Simulation summary

[HSE06 on r2SCAN geometries] InGaZnO₄ quenched into the amorphous state at 270 K ps⁻¹, Ga atom (bonded to 5 O; 3.55 Å from the defect) at an O vacancy holding two H (charge +2; as one H on metal and a hydroxyl; the missing O was bonded to 2 In and 1 Ga; nearest metals Ga at 1.8 Å, In at 2.4 Å, Zn at 2.9 Å, In at 3.0 Å and In at 3.7 Å) (remark: such values missed their lab check; a learned potential made the glass): ⁷¹Ga C_Q = 7.4 MHz
[DFT-r2SCAN] In-Ga-O in the amorphous phase (In:Ga at. ratio 1:1), Ga atom (bonded to 5 O; 2.57 Å from the defect) at an O vacancy (charge +2; the missing O was bonded to 1 In and 2 Ga; nearest metals Ga at 2.3 Å, Ga at 2.3 Å, Ga at 2.6 Å, Ga at 2.8 Å and In at 3.1 Å) (remark: such values missed their lab check; a learned potential made the glass): ⁷¹Ga C_Q = -23.5 MHz, quadrupolar asymmetry = 0.81
[LAK on r2SCAN geometries] am-Ga₂O₃, Ga atom (bonded to 5 O; to 4 O without the defect; 3.81 Å from the defect) at an O vacancy holding one H (charge -1; as H on metal; the missing O was bonded to 3 Ga; nearest metals Ga at 1.7 Å, Ga at 1.9 Å, Ga at 2.3 Å, Ga at 3.4 Å and Ga at 3.6 Å) (remark: such values missed their lab check; a learned potential made the glass; metals trap two of the electrons, and in HSE06 such forms are almost never as stable as charge +1): ⁷¹Ga C_Q = 10.3 MHz